Within RPBE on r2SCAN geometries, shear displacement of 1/3[-12-10] across the (10-10) slip plane in Ru [P63/mmc] (normal strain of −3% across the plane (negative = compressive), σ_⊥ held at the resulting value and its work included) (remark: not checked against measurements) is found to have a γ_usf with in-plane atomic positions held fixed and relaxation along the plane normal of 1499 mJ/m².

Within LDA on r2SCAN geometries, shear displacement of 1/3[2-1-10] across the (0001) slip plane in SiC [P63mc] (4H stacking, shuffle-type plane, 2×10²⁰ conduction electrons per cubic centimetre) (remark: not checked against measurements) is found to have an unstable stacking-fault energy, also relaxed sideways of 3643 mJ/m².

Within PBEsol on r2SCAN geometries, shear displacement of 1/2[1-10] across the (111) slip plane in ZnSe [F-43m] (on the shuffle plane, hole density n_h = 10×10²⁰ /cm³ (free carriers)) (remark: not checked against measurements) is found to have an unstable stacking-fault energy, also relaxed sideways of 696 mJ/m².

Within RPBE on r2SCAN geometries, shear displacement of 1/2[1-10] across the (001) slip plane in TiSi2 [Fddd] (cut between planes with d = 2.13 Å, axes chosen so that c > a > b) (remark: not checked against measurements) is found to have an unstable stacking-fault energy, also relaxed sideways of 1188 mJ/m².

Within LDA on r2SCAN geometries, slip by [001] on (100) in FeAl [Pm-3m] (remark: not checked against measurements) is found to have a γ_usf with in-plane atomic positions held fixed and relaxation along the plane normal of 2448 mJ/m².

Shear displacement of 1/2[1-10] across the (111) slip plane in GaP [F-43m] (shuffle-set slip, ε_zz = +3% (z along the slip-plane normal), with the work term for the corresponding constant stress) was studied in HSE06 on r2SCAN geometries (remark: not checked against measurements), where its unstable stacking-fault energy, also relaxed sideways equals 1472 mJ/m².

Within RPBE on r2SCAN geometries, shear displacement of 1/2[1-10] across the (111) slip plane in Al2Au [Fm-3m] (glide between the more closely spaced pair of atomic layers, 0.87 Å apart) (remark: not checked against measurements) is found to have a γ_usf with in-plane atomic positions held fixed and relaxation along the plane normal of 1722 mJ/m².

Shear displacement of 1/6[-1-12] across the (111) slip plane in HfC [Fm-3m] was studied in RPBE on r2SCAN geometries (remark: not checked against measurements; this path leads to another fault), where its unstable stacking-fault energy, also relaxed sideways equals 2685 mJ/m².

Within HSE06 on r2SCAN geometries, shear displacement of 1/6[11-2] across the (111) slip plane in InAs [F-43m] (glide set, ε_⊥ = +3% (tension positive), work against the corresponding fixed normal stress included) (remark: not checked against measurements; the cell has little or no gap) is found to have a γ_usf with in-plane atomic positions held fixed and relaxation along the plane normal of 972 mJ/m² and a generalized stacking fault energy (GSFE) at the end of the slip path, relaxed only normal to the fault plane of 27.4 mJ/m².

Within RPBE on r2SCAN geometries, slip by 1/6[-1-12] on (111) in ZrC [Fm-3m] (remark: not checked against measurements; this path leads to another fault) is found to have an unstable stacking-fault energy, also relaxed sideways of 2545 mJ/m².

Within RPBE on r2SCAN geometries, slip along [001] on the (110) plane of AlNi [Pm-3m] (ε_∥ = −2% (biaxial, in-plane, tension positive)) (remark: not checked against measurements) is found to have an unstable stacking-fault energy, also relaxed sideways of 663 mJ/m².

Within PBEsol on r2SCAN geometries, slip by 1/3[-12-10] on (10-10) in Re [P63/mmc] (under 3% tensile strain along the plane's normal, counting the work against that constant stress) (remark: not checked against measurements) is found to have a γ_usf with in-plane atomic positions held fixed and relaxation along the plane normal of 704 mJ/m².

Within HSE06 on r2SCAN geometries, slip along [010] on the (-201) plane of Ga2O3 [C2/m] (1.07 Å separation of the atomic planes across the slip cut, lattice constants a > c > b) (remark: not checked against measurements) is found to have an unstable stacking-fault energy, also relaxed sideways of 811 mJ/m².

Shear displacement of 1/2[1-10] across the (111) slip plane in CdTe [F-43m] (shuffle set, 3% compressive strain normal to the slip plane, including work against the constant normal stress) was studied in PBEsol on r2SCAN geometries (remark: not checked against measurements), where its unstable stacking-fault energy, also relaxed sideways equals 323 mJ/m².

Shear displacement of 1/2[1-10] across the (111) slip plane in CoSi2 [Fm-3m] (glide-plane interlayer distance 1.52 Å, stretched 3% perpendicular to the slip plane, enthalpy at that constant normal stress) was studied in PBEsol on r2SCAN geometries (remark: not checked against measurements), where its γ_usf with in-plane atomic positions held fixed and relaxation along the plane normal equals 1700 mJ/m².

Shear displacement of 1/3[-1-123] across the (11-22) slip plane in Be [P63/mmc] was studied in r²SCAN (remark: not checked against measurements), where its unstable stacking-fault energy, also relaxed sideways equals 1932 mJ/m² and its fractional slip displacement at the energy maximum, with lateral as well as normal relaxation equals 0.71.

Slip by 1/3[-12-10] on (10-10) in CdS [P63mc] (between atomic planes 1.20 Å apart, between its closer planes) was studied in HSE06 on r2SCAN geometries (remark: not checked against measurements), where its unstable stacking-fault energy, also relaxed sideways equals 853 mJ/m².

Within HSE06 on r2SCAN geometries, shear displacement of 1/2[1-10] across the (111) slip plane in Ge [Fd-3m] (shuffle-set slip, ε_zz = +3% (z along the slip-plane normal), with the work term for the corresponding constant stress) (remark: not checked against measurements; the cell has little or no gap) is found to have a γ_usf with in-plane atomic positions held fixed and relaxation along the plane normal of 1526 mJ/m².

Shear displacement of 1/3[11-20] across the (0001) slip plane in ZrB2 [P6/mmm] (interplanar spacing 1.78 Å at the slip plane) was studied in LDA on r2SCAN geometries (remark: not checked against measurements), where its γ_usf with in-plane atomic positions held fixed and relaxation along the plane normal equals 3666 mJ/m².

Within RPBE on r2SCAN geometries, shear displacement of 1/2[1-10] across the (111) slip plane in AuCu3 [Pm-3m] (glide-plane interlayer distance 2.22 Å, stretched 3% perpendicular to the slip plane, enthalpy at that constant normal stress) (remark: not checked against measurements) is found to have a γ_usf with in-plane atomic positions held fixed and relaxation along the plane normal of 283 mJ/m² and a generalized stacking fault energy (GSFE) at the end of the slip path, relaxed only normal to the fault plane of 70.9 mJ/m².

Within LDA on r2SCAN geometries, slip along [010] on the (001) plane of SnAg3 [Pmmn] (1.70 Å separation of the atomic planes across the slip cut, lattice constants a > c > b) (remark: not checked against measurements) is found to have a γ_usf with in-plane atomic positions held fixed and relaxation along the plane normal of 912 mJ/m².

Slip by 1/6[11-2] on (111) in TiAl [P4/mmm] was studied in r²SCAN (remark: not checked against measurements; a lower, probably false magnetic state was set aside), where its γ_usf with in-plane atomic positions held fixed and relaxation along the plane normal equals 361 mJ/m², its normalised shear displacement at the peak of the γ-line, out-of-plane relaxation only equals 0.64 and its generalized stacking fault energy (GSFE) at the end of the slip path, relaxed only normal to the fault plane equals 210 mJ/m².

Slip by [010] on (001) in PdSi [Pnma] (between atomic planes 0.88 Å apart, axes b < a < c) was studied in LDA on r2SCAN geometries (remark: not checked against measurements), where its unstable stacking-fault energy, also relaxed sideways equals 1270 mJ/m².

Within PBEsol on r2SCAN geometries, slip by 1/2[1-10] on (110) in NbC [Fm-3m] (remark: not checked against measurements) is found to have a γ_usf with in-plane atomic positions held fixed and relaxation along the plane normal of 1708 mJ/m².

Within r²SCAN, shear displacement of 1/3[1-100] across the (0001) slip plane in GaN [P63mc] (glide set, ε_⊥ = −3% (tension positive), work against the corresponding fixed normal stress included) (remark: not checked against measurements) is found to have a γ_usf with in-plane atomic positions held fixed and relaxation along the plane normal of 2146 mJ/m², a normalised shear displacement at the peak of the γ-line, out-of-plane relaxation only of 0.5, a maximum restoring stress, relaxation along the plane normal only of 37.28 GPa and a generalized stacking fault energy (GSFE) at the end of the slip path, relaxed only normal to the fault plane of 66.6 mJ/m².

Slip by 1/2[1-10] on (111) in NiSi2 [Fm-3m] (between atomic planes 1.52 Å apart, under 2% compressive biaxial strain in the plane) was studied in RPBE on r2SCAN geometries (remark: not checked against measurements; the true top may lie between two points), where its unstable stacking-fault energy, also relaxed sideways equals 638 mJ/m².

Shear displacement of 1/2[1-10] across the (111) slip plane in ZnTe [F-43m] (on the shuffle plane, hole density n_h = 2×10²⁰ /cm³ (free carriers)) was studied in r²SCAN (remark: not checked against measurements), where its γ_usf with in-plane atomic positions held fixed and relaxation along the plane normal equals 763 mJ/m², its normalised shear displacement at the peak of the γ-line, out-of-plane relaxation only equals 0.5 and its maximum restoring stress, relaxation along the plane normal only equals 6.02 GPa.

Within r²SCAN, slip along [1-10] on the (112) plane of NbP [I41md] (interplanar spacing 1.82 Å at the slip plane) (remark: not checked against measurements) is found to have a γ_usf with in-plane atomic positions held fixed and relaxation along the plane normal of 3018 mJ/m², a normalised shear displacement at the peak of the γ-line, out-of-plane relaxation only of 0.5 and a maximum restoring stress, relaxation along the plane normal only of 24.78 GPa.

Shear displacement of 1/2[1-11] across the (110) slip plane in Al2Cu [I4/mcm] (interplanar spacing 1.35 Å at the slip plane) was studied in PBEsol on r2SCAN geometries (remark: not checked against measurements), where its γ_usf with in-plane atomic positions held fixed and relaxation along the plane normal equals 1152 mJ/m².

Slip along [001] on the (100) plane of BeCu [Pm-3m] was studied in PBEsol on r2SCAN geometries (remark: not checked against measurements), where its γ_usf with in-plane atomic positions held fixed and relaxation along the plane normal equals 1746 mJ/m².

Shear displacement of 1/2[11-1] across the (112) slip plane in AlRh [Pm-3m] was studied in LDA on r2SCAN geometries (remark: not checked against measurements; the energy rises all the way to the end), where its γ_usf with in-plane atomic positions held fixed and relaxation along the plane normal equals 1570 mJ/m².

Within PBEsol on r2SCAN geometries, slip along [001] on the (110) plane of TiO2 [P42/mnm] (interplanar spacing 0.71 Å at the slip plane) (remark: not checked against measurements) is found to have an unstable stacking-fault energy, also relaxed sideways of 1135 mJ/m².